Simulation summary

Ru2ThP2 (Pnma, no. 62), elements: metals by DFT-r2SCAN (remark: another defect is cheaper) → energy cost of the most favourable interchange of two atoms of different species 6.78 eV